G0W0+BSE run on SrHOI (space group P63mc), at 1.5 GPa finished: refractive index at 589 nm with excitons = 1.922
r2SCAN run on AgMg2AlO4 (space group I-42m) finished: mean electron effective mass = 0.35 electron masses